unsupported (110) nanosheet of 4 cation layers taken from the Pbcn polymorph of GeO₂ (isostructural with α-PbO₂), indexed on a 4.3 × 5.3 × 4.8 Å cell, with 2 HF taken up on each face per 33 Å² cell by LDA on r2SCAN+rVV10 geometries (remark: not checked against measurements; sensitive to the arrangement of H) → absolute vacuum-level difference between the two surfaces 0.00 eV
antipolar Pbca Hf₀.₅Zr₀.₅O₂ (011) slab in vacuum (8 cation layers), indexed on a 10.0 × 5.2 × 5.1 Å cell, Hf and Zr in alternate planes, with 3 H2O taken up on each face per 73 Å² cell by r2SCAN+rVV10 (remark: not checked against measurements; sensitive to the arrangement of H) → absolute vacuum-level difference between the two surfaces 0.12 eV, Δ(E_vac − E_VBM) relative to the bare film (bulk VBM, mean of the two faces) -0.11 eV
free-standing cubic (P4̄3m) HfO₂(111) slab with 5 cation layers, with 4 H2O taken up on each face per 44 Å² cell by r2SCAN+rVV10 (remark: not checked against measurements; the film left that phase as it relaxed, and what it became depends on the search; some molecules are loosely bound and turn easily; sensitive to the arrangement of H) → absolute vacuum-level difference between the two surfaces 3.42 eV
free-standing (112̄0) La₂O₃ slab (hexagonal, P-3m1) comprising 8 cation layers, indexed on a 3.9 × 3.9 × 6.1 Å cell, with 2 H2O taken up on each face per 41 Å² cell by r2SCAN+rVV10 (remark: not checked against measurements; sensitive to the arrangement of H) → absolute vacuum-level difference between the two surfaces 0.01 eV, Δ(E_vac − E_VBM) relative to the bare film (bulk VBM, mean of the two faces) 0.52 eV